Relaxed structures from a DFT study of the aqueous cleavage of the Si-O bond of Si(OH)2F-OSi(OH)3 (a cluster model of SiO2) by water (helped by HF); 3 further explicit waters

They can include metastable forms and fragments. Learned potentials proposed many of the starting structures.

The reactants' complex (2 F, 14 H, 10 O and 2 Si atoms, singlet), relaxed in B3LYP-D4 in a continuum of water:
28
pbc="F F F"
O 1.135 -2.667 2.679
Si 0.999 -1.708 1.367
O 2.397 -0.844 1.267
O 0.708 -2.626 0.067
O -0.159 -0.588 1.556
Si -0.942 0.819 1.612
O -2.086 0.89 0.467
O 0.043 2.101 1.568
F -1.671 0.911 3.042
O 0.626 0.901 -2.158
F -0.133 -1.385 -2.01
O -2.565 -1.184 -1.021
O 2.117 1.517 -0.083
O -1.435 2.404 -1.75
H 0.493 -3.38 2.813
H 3.233 -1.322 1.154
H 0.401 -2.172 -0.771
H -2.317 0.054 -0.057
H 0.829 2.051 0.967
H 1.245 1.115 -1.391
H -0.194 1.501 -2.048
H 0.307 -0.113 -2.081
H -1.674 -1.326 -1.433
H -2.756 -1.997 -0.528
H 2.901 2.071 -0.225
H 2.422 0.7 0.379
H -2.122 2.317 -2.431
H -1.801 1.96 -0.949

The products' complex (2 F, 14 H, 10 O and 2 Si atoms, singlet), relaxed in B3LYP-D4 in a continuum of water:
28
pbc="F F F"
O -1.408 3.403 -1.552
Si -0.82 1.932 -1.156
O -2.128 1.029 -0.715
O -0.009 1.354 -2.442
O 0.174 1.916 0.135
Si 2.433 -0.794 -0.513
O 1.36 -0.92 -1.724
O 2.542 0.71 0.051
F 3.888 -1.16 -1.091
O -0.164 -1.352 2.261
F -0.585 -2.557 -1.513
O -1.832 -1.517 0.186
O 2.113 -1.823 0.719
O -0.597 1.346 2.558
H -0.844 4.027 -2.033
H -2.931 1.069 -1.259
H 0.52 0.534 -2.302
H 0.624 -1.602 -1.678
H 1.698 1.236 0.108
H 0.702 -1.551 1.839
H -1.256 -1.48 1.003
H -0.181 1.753 1.067
H -1.203 -2.063 -0.685
H -1.974 -0.576 -0.098
H 2.147 -2.782 0.572
H -0.257 -1.974 2.999
H -0.468 0.367 2.551
H -1.545 1.477 2.712

The reactants' complex (2 F, 14 H, 10 O and 2 Si atoms, singlet), relaxed in B3LYP-D4 in a continuum of water:
28
pbc="F F F"
O -1.271 -1.474 0.567
Si -0.85 -1.747 -0.989
O -2.116 -2.125 -1.948
O 0.213 -2.977 -1.046
O -0.259 -0.374 -1.625
Si 0.724 0.807 -2.076
O -0.04 2.191 -2.367
O 1.906 0.9 -0.945
F 1.42 0.411 -3.469
O 0.895 -1.665 2.322
F 2.224 -2.921 0.783
O 1.236 0.957 1.757
O -1.46 1.079 1.35
O -1.808 2.985 -0.591
H -1.468 -0.536 0.844
H -2.625 -2.928 -1.76
H 0.977 -2.994 -0.427
H -0.708 2.535 -1.697
H 1.562 0.981 0.829
H 0.018 -1.721 1.877
H 1.687 -2.366 1.491
H 2.634 1.527 -1.076
H 1.766 1.602 2.249
H 1.13 -0.706 2.226
H -0.505 1.143 1.607
H -1.964 1.225 2.165
H -1.724 2.341 0.157
H -1.595 3.85 -0.208

The products' complex (2 F, 14 H, 10 O and 2 Si atoms, singlet), relaxed in B3LYP-D4 in a continuum of water:
28
pbc="F F F"
O 1.476 0.111 0.94
Si 1.164 -1.451 1.365
O 0.2 -1.364 2.679
O 2.513 -2.291 1.748
O 0.544 -2.294 0.121
Si -2.012 1.396 1.065
O -1.84 0.524 2.442
O -0.525 1.802 0.571
F -2.788 2.761 1.396
O -2.924 0.664 -0.046
F -0.752 0.039 -3.282
O -1.66 -1.393 -1.203
O 2.792 0.701 -1.339
O 0.375 1.768 -2.081
H 2.013 0.283 0.123
H -0.526 -0.704 2.683
H 3.046 -1.997 2.501
H -2.621 0.097 2.831
H 0.251 1.211 0.79
H -0.049 1.869 -1.198
H -2.537 -0.143 -0.487
H -0.259 0.803 -2.759
H -1.349 -0.968 -2.037
H -2.219 -2.136 -1.478
H 3.562 1.284 -1.241
H 3.101 -0.048 -1.874
H -0.261 -1.961 -0.35
H 1.285 1.438 -1.881

An intermediate (2 F, 14 H, 10 O and 2 Si atoms, singlet), relaxed in B3LYP-D4 in a continuum of water:
28
pbc="F F F"
O -1.357 1.913 1.384
Si -1.243 1.466 -0.189
O -2.643 0.676 -0.569
O -1.068 2.809 -1.122
O -0.042 0.441 -0.451
Si 1.481 0.363 -1.235
O 0.973 1.404 -2.451
O 1.316 -1.316 -1.348
F 3.047 0.251 -1.955
O 0.134 -1.302 2.61
F 1.202 1.236 2.296
O 2.23 1.015 0.163
O -2.58 -2.06 -0.391
O -0.175 -2.517 0.359
H -0.524 1.851 1.89
H -3.497 1.111 -0.422
H -0.416 2.654 -1.837
H 1.654 1.63 -3.102
H 2.082 -1.787 -1.709
H 0.542 -0.413 2.534
H -0.028 -2.036 1.25
H 0.692 -1.791 3.234
H 1.674 1.149 1.361
H 3.195 1.103 0.142
H -2.687 -1.079 -0.443
H -3.236 -2.36 0.258
H 0.426 -2.063 -0.335
H -1.151 -2.346 0.075

An intermediate (2 F, 14 H, 10 O and 2 Si atoms, singlet), relaxed in B3LYP-D4 in a continuum of water:
28
pbc="F F F"
O -1.471 0.392 1.486
Si -0.353 -0.82 1.505
O -0.95 -2.259 1.966
O 0.897 -0.493 2.466
O 0.14 -0.873 -0.09
Si -0.736 -1.493 -1.662
O 0.655 -2.34 -1.966
O -1.897 -2.087 -0.631
F -1.533 -2.022 -3.06
O 1.786 1.991 2.521
F 1.416 2.693 -0.024
O -0.801 0.119 -2.126
O 2.304 0.283 -0.54
O -0.848 2.131 -0.477
H -1.937 0.637 2.3
H -1.519 -2.654 1.278
H 1.232 0.452 2.525
H 0.65 -2.82 -2.807
H -2.651 -2.516 -1.061
H 1.263 2.571 3.095
H 1.647 2.334 1.603
H 0.2 2.42 -0.27
H 2.075 1.243 -0.416
H -1.213 0.274 -2.99
H 1.073 -0.414 -0.302
H 2.579 0.188 -1.465
H -0.826 1.41 -1.187
H -1.181 1.655 0.33

An intermediate (2 F, 14 H, 10 O and 2 Si atoms, singlet), relaxed in B3LYP-D4 in a continuum of water:
28
pbc="F F F"
O 0.525 1.67 2.178
Si -0.088 0.212 1.809
O -1.696 0.23 2.08
O 0.666 -0.939 2.657
O 0.198 -0.042 0.169
Si -0.506 -1.311 -1.047
O 1.068 -1.831 -1.234
O -1.403 -1.86 0.237
F -1.139 -2.427 -2.146
O 2.469 -2.195 1.138
F -0.041 3.441 0.158
O -1.026 0.012 -1.928
O 1.815 1.635 -0.842
O -1.833 2.355 -0.948
H 0.297 2.425 1.595
H -2.153 -0.528 1.672
H 1.377 -1.452 2.176
H 1.183 -2.541 -1.883
H -1.983 -2.612 0.049
H 2.559 -3.144 1.311
H 2.036 -2.132 0.255
H -0.864 2.957 -0.336
H 1.34 2.471 -0.656
H -1.47 -0.204 -2.762
H 0.878 0.604 -0.274
H 1.865 1.574 -1.809
H -1.529 1.469 -1.3
H -2.546 2.163 -0.317
